Calculated properties

Ga-Zn-O in the amorphous phase (Ga:Zn at. ratio 1:2), Zn atom (bonded to 4 O; 3.40 Å from the defect) at an O vacancy (charge 0; the missing O was bonded to 2 Ga and 1 Zn; nearest metals Ga at 1.6 Å, Ga at 1.6 Å, Zn at 2.9 Å, Zn at 3.4 Å and Zn at 3.4 Å) by DFT (r2SCAN) (remark: such values missed their lab check; a learned potential made the glass; includes a lasting rearrangement of the glass) => ⁶⁷Zn quadrupole coupling C_Q (eQV_zz/h) -40.0 MHz, η (EFG) 0.15
clean tungsten (110) versus OH-terminated amorphous SiO2 (4.1 OH/nm²), initial uptake of tetrakis(dimethylamido)zirconium after the inhibitor bis(dimethylamino)dimethylsilane (100 Pa; a full layer wherever it stays), precursor at 10 Pa by transition-state theory on rev-vdW-DF2//r2SCAN+rVV10 (no better than guessing on published processes) (remark: this method missed its lab check on sticking probabilities; first steps on ideal surfaces, not a film's selectivity; one patch of a glass that a learned potential made; the slab has a lower form; this approach missed its lab check on selectivity; uptake on SiO2 may be too high; uptake on W(110) may be too high) => log10 of the relative uptake rate on W(110) versus SiO2 at 150 °C -10.3, log10 of the relative uptake rate on W(110) versus SiO2 at 250 °C -8.7
magnesium- and zirconium-codoped wurtzite AlN, with 8.33% and 8.33% of cation sites occupied, respectively, (0001) film at 0% biaxial strain, one quasi-random Al40Mg4Zr4N48 cell by DFT (PBEsol) (remark: not checked against measurements) => cell length a 3.183 Å, c-axis lattice constant 5.007 Å
reactant complex of the gas-phase reaction HfCpCl3 + Si(NH2)4 → Hf(NHSi(NH2)3)CpCl2 + HCl, singlet; second reactant: a molecular model of an amino group; surface modeled: silicon nitride by ωB97X-D3(BJ) => scissile Hf–Cl bond distance 2.50 Å, Hf–Cl Mayer BO (bond cleaved in the reaction) 0.88, scissile H–N bond distance 1.01 Å, H–N Mayer BO (bond cleaved in the reaction) 0.91, d(Hf–N) for the bond formed by the reaction 2.37 Å, MBO of the Hf–N bond that forms in the reaction 0.43
the reaction CH2C(CH)O* → CH2C(C)O* + H* on Ru(0001) by rev-vdW-DF2 (remark: not checked against measurements) => ΔEr (each adsorbed species calculated separately) -0.27 eV
H-terminated Ge(100)-(2×1) (one H per dimer atom), C atom (in C9H24HfN3; bonded to 3 H and N; one of 3 alike) of the adsorbed product of the step Ge-H* + Hf(NEtMe)4 → Ge-Hf(NEtMe)3* + HNEtMe, coverage 0.78 per nm² by PBEsol ΔSCF on r2SCAN+rVV10 geometries (remark: its lab check passed, but had no case like this; the product may have lower forms) => EB(C 1s) (adsorbate-free surface E_vac = 0, calibrated to one experimental line) 290.07 eV
amorphous HfO2 with an unpassivated surface, reaction Hf(acac)3* + Hacac(g) → Hf(acac)4* + H* (on O) at a top Hf atom (originally bonded to 5 O), 1.19 nm² cell by HSE06-D3(BJ)//r2SCAN+rVV10 (remark: not checked against measurements; a state may be metastable; crowded by its periodic images; one patch of a glass that a learned potential made) => reaction energy ΔE for taking up the ligand -0.68 eV
(110) face of bare molybdenum, ordered monolayer of the thiol C2H6S (R-SH → RS* + ½ H2, R = ethyl) by optB88-vdW on rev-vdW-DF2 geometries (remark: not checked against measurements; a small difference, which magnifies errors) => reaction energy ΔEr per molecule inserted into the monolayer (from 3.58 to 4.09 molecules/nm², negative if downhill) -2.2 eV, reaction energy ΔEr per molecule inserted into the monolayer (from 4.09 to 4.77 molecules/nm², negative if downhill) -2.3 eV
columbium carbide (Fm-3m, no. 225), bound H–vacancy pair, with the vacancy on the Nb site,, H next to 1 C, including the vacancy's formation, H taken from H2 gas, removed Nb referred to the pure element by DFT (r2SCAN) (remark: not checked against measurements; the defect's cell may have distorted, which slightly raises its energy) => E_sol (no ZPE) 4.55 eV, zero-point-corrected energy of solution ΔE_sol 4.66 eV
Zn at the fcc Cu Σ17(410)[001] symmetric tilt grain boundary, one solute atom per 0.79 nm² by DFT (r2SCAN) (remark: this method missed its lab check) => min E_seg vs. substitutional solute in bulk Cu (E_seg < 0: segregation favored) -0.19 eV
ordered Hf0.5Zr0.5O2 (Pc, no. 7), vacancy–Al defect pair (V_O–Al_Hf), polar orthorhombic phase, Hf and Zr in alternate (001) planes, charge 0, spin 1/2, on the O site with 2 Hf and 2 Zr at a mean 2.19 Å, about C1 symmetry, nucleus: O with 2 Hf at 2.14 to 2.21 Å and 2 Zr at 2.14 to 2.26 Å, 2.21 Å from the atom with the most spin by hybrid DFT (HSE06) => ¹⁷O A-tensor eigenvalue of smallest magnitude -7.65 MHz, oxygen-17 hyperfine interaction tensor eigenvalue with the middle absolute value -7.99 MHz, principal component of A(¹⁷O) with the largest absolute value -18.4 MHz, core spin-polarisation contribution to A_iso(¹⁷O) 1.78 MHz
gas-phase ion-pair formation e⁻ + cod → C8H11⁺ (SMILES [CH]1/C=C\CC/C=C\C1) + H⁻ + e⁻, parent molecule: 1,5-cyclooctadiene by r2SCAN-D4//ωB97X-D3(BJ) (remark: not checked against measurements) => minimum energy thermochemically required for the reaction at 0 K 9.45 eV
gas-phase reaction AlH2(N(CH3)2) → AlH2(CH3NCH2) + H by ωB97M-V//PBE0-D3(BJ) (remark: not checked against measurements) => enthalpy of reaction at 298 K 378.3 kJ/mol
dissociative ionization of gaseous RhF(NH2) to RhF⁺ + NH2 + 2e⁻ by electron impact by CCSD(T)//ωB97X-D3(BJ) (remark: not checked against measurements; a ground state's spin is unsure) => minimum energy thermochemically required for the reaction at 0 K 11.97 eV
pair of neutral Sr and Mo atoms in vacuum, lowest electronic state found, spin-unrestricted by scalar-relativistic r2SCAN => expectation value of S² at a separation of 1.4 Å 1.00, expectation value of S² at a separation of 1.5 Å 1.00, expectation value of S² at a separation of 1.6 Å 1.00, expectation value of S² at a separation of 1.8 Å 1.01, expectation value of S² at a separation of 2 Å 2.19, expectation value of S² at a separation of 2.2 Å 6.32
clean (001) surface of C54-TiSi2, reaction MoCl5 → MoCl4* + Cl* at a full inhibitor layer of butylphosphonic acid (bound by BuPO3H2 → PC4H10O3* + H*; 3.8 per nm²), less one molecule per cell,, 1.57 nm² cell, gas at 10 Pa by transition-state theory on r2SCAN+rVV10 (remark: not checked against measurements; an unconfirmed saddle; other bonds change too; the slab has a lower form; with estimated vibrations) => decadic logarithm of the reverse reaction rate constant, k in s⁻¹, at 400 °C 6.2, log10 of the reactive uptake coefficient at 400 °C 0.0
strontium- and germanium-codoped wurtzite GaN, with 12.5% and 12.5% of cation sites occupied, respectively, stress-free, one quasi-random Ga36Sr6Ge6N48 cell by r2SCAN+rVV10 => mean Z* of N normal to the c axis -2.70 e, mean Z*∥(N), parallel to c -2.78 e
wurtzite AlN (P63mc), Sn on Al's site, charge -1, no free-carrier scattering, 1e20 defects/cm³, averaged over directions by r2SCAN + T-matrix and Boltzmann transport (remark: this method missed its lab check on dopants that give free carriers; the defect's scattering is probably a little low) => lattice contribution to the thermal conductivity at 200 K 118 W m⁻¹ K⁻¹, lattice contribution to the thermal conductivity at 400 K 80.5 W m⁻¹ K⁻¹, lattice contribution to the thermal conductivity at 600 K 62.1 W m⁻¹ K⁻¹
charge-compensated Gd/Ti co-doped polar orthorhombic HfO2 (Pca2_1) with Gd on 6.25% and Ti on 3.12% of cation sites and vacancies on 1.56% of O sites, stress-free, one quasi-random Hf29Gd2TiO63 cell, single domain, axis 1 the long one and 3 along the polarization as counted from fluorite by DFT (r2SCAN) (remark: not checked against measurements) => d33 -1.2 pm/V, d31 -4.9 pm/V, d32 -1.6 pm/V, d15 -3.6 pm/V, d24 7.7 pm/V, effective piezoelectric coefficient d33,f of a clamped film along c -3.05 pm/V
pair of neutral Cl and Nb atoms in vacuum, lowest electronic state found, head-on collision, by centre-of-mass energy by scalar-relativistic CCSD(T) (remark: not checked against measurements) => classical turning point at 30 eV 1.309 Å, classical turning point at 100 eV 1.039 Å, classical turning point at 300 eV 0.796 Å, classical turning point at 1000 eV 0.544 Å, classical turning point at 3000 eV 0.3722 Å
*SiI4 → *SiI3 + *I on the Ni/Si-terminated NiSi(111) facet by optB88-vdW//rev-vdW-DF2 (remark: the same calculation in rev-vdW-DF2 missed its lab check; the saddle is mainly another motion than the bond's breaking) => forward barrier Ea,fwd, referenced to the adsorbed reactant 0.03 eV, energy of the activated complex relative to the reactant in the gas phase -0.88 eV
bare platinum(111), reaction RuCpEt(CO)2 → Ru(C5H5)(CO)2* + Et* (RuCpEt(CO)2 = dicarbonyl(cyclopentadienyl)(ethyl)ruthenium), 1.07 nm² cell by RPBE//r2SCAN+rVV10 (remark: not checked against measurements; its electronic state is in doubt) => reaction energy from the separated reactants to the adsorbed products -0.72 eV
gas-phase dissociative ionization e⁻ + AlMe(OH)2 → Al(OH)2⁺ + CH3 + 2 e⁻ by ωB97M-V//ωB97X-D3(BJ) (remark: not checked against measurements; a structure keeps a stray imaginary mode) => minimum energy thermochemically required for the reaction at 0 K 10.84 eV
surface reaction Co(CO)3(NO)(a) → Co(CO)3(a) + NO(a) on Si-terminated CoSi2(111) with O preadsorbed at 2.7 atoms nm⁻², 1.12 nm² cell by optB88-vdW//rev-vdW-DF2 (remark: the same calculation in rev-vdW-DF2 missed its lab check on clean surfaces' barriers; the surface itself rearranges; the clean surface's value is doubtful; DFT didn't follow the whole path) => change in transition-state energy from the clean surface, with both energies relative to the gas 0.10 eV